compound; method; remark; valence band offset Ev(film) − Ev(substrate) [eV]; conduction band offset Ec(film) − Ec(substrate) [eV]
tetragonal AgGaSe2(103) with a tetragonal AgInSe2(103) overlayer; r2SCAN+rVV10 with dielectric-dependent hybrid r2SCAN band edges; not checked against measurements; 0.03; -0.53
half-Heusler YNiSb(100) with an orthorhombic Te2SO7(010) overlayer; r2SCAN+rVV10 with HSE06 band edges; -; -4.23; 0.19